compound	system	functional	remark	harmonic free energy of adsorption at 10 Pa and 200 °C [eV]	harmonic free energy of adsorption at 10 Pa and 300 °C [eV]	harmonic free energy of adsorption at 10 Pa and 400 °C [eV]
MoOI adsorbed on the Mo (110) facet	-	RPBE//rev-vdW-DF2	the same calculation in rev-vdW-DF2 missed its lab check on binding energies	-3.41	-3.10	-2.81
AlH3(N(CH3)3) adsorbed on Al/Sc-terminated Al3Sc(111)	-	rev-vdW-DF2	this method missed its lab check on binding energies; some starts fell apart, so it may be short-lived	-0.20	0.06	0.31
CH3NHCHCH2 adsorbed on Ru(0001)	-	RPBE//rev-vdW-DF2	the same calculation in rev-vdW-DF2 missed its lab check on binding energies	0.68	0.97	1.26
Si-terminated C49-TiSi2(021) slab (cell edges a < c < b) with adsorbed SiFI3	-	rev-vdW-DF2	this method missed its lab check on binding energies; some starts fell apart, so it may be short-lived	0.78	1.05	1.31
Ru(acac)3 adsorbed on Ru/Si-terminated CsCl-type RuSi(110)	acac: acetylacetonate	r2SCAN+rVV10//rev-vdW-DF2	the same calculation in rev-vdW-DF2 missed its lab check on binding energies	0.45	0.84	1.23
atomic Cl adsorbed on Ni/Si-terminated NiSi(010) (axes b < a < c)	-	optB88-vdW//rev-vdW-DF2	the same calculation in rev-vdW-DF2 missed its lab check on binding energies	-2.61	-2.41	-2.21
cyclo[CH$_2$CH$_2$CH$_2$CH$_2$CH$_2$CH$_2$CHCH]/PtSi(011), Si-terminated (axes b < a < c)	-	rev-vdW-DF2	this method missed its lab check on binding energies	-0.43	-0.14	0.15
CH3CH(CH3)OH adsorbed on Co(0001)	-	rev-vdW-DF2	this method missed its lab check on binding energies	0.52	0.77	1.01
CH$_3$NCH$_2$/NiSi$_2$(111) (Si-terminated)	-	RPBE//rev-vdW-DF2	the same calculation in rev-vdW-DF2 missed its lab check on binding energies	0.74	1.00	1.27
CO adsorbed on Al-terminated RuAl(100)	-	optB88-vdW//rev-vdW-DF2	the same calculation in rev-vdW-DF2 missed its lab check on binding energies	0.22	0.44	0.66
W((CH3)3CN)2(N(CH3)2)2 adsorbed on W(110)	-	r2SCAN+rVV10//rev-vdW-DF2	the same calculation in rev-vdW-DF2 missed its lab check on binding energies	-3.34	-2.94	-2.54
Rh(CH2CHCH2)(CO)2 adsorbed on Al/Rh-terminated RhAl(110)	-	r2SCAN+rVV10//rev-vdW-DF2	the same calculation in rev-vdW-DF2 missed its lab check on binding energies	-1.86	-1.57	-1.27